{"compound": "ZrRhAs", "space_group": "F-43m, cubic", "method": "HLE17", "hole effective mass mh* harmonically averaged over directions [mₑ]": 0.345}
{"compound": "Ag3VSSe3", "space_group": "R3m, rhombohedral", "method": "GGA-PBEsol", "hole effective mass mh* harmonically averaged over directions [mₑ]": 0.599, "GH [GPa]": 10.57, "VRH-averaged elastic modulus E [GPa]": 28.03, "c11 [GPa]": 38.22, "c12 [GPa]": 17.18}
{"compound": "Li2LaInTe4", "space_group": "P2/m", "method": "mTASK", "hole effective mass mh* harmonically averaged over directions [mₑ]": 0.534}
{"compound": "TiSi4C5", "space_group": "I-4", "method": "v2-sregTM", "remark": "doubtful", "hole effective mass mh* harmonically averaged over directions [mₑ]": 1.228}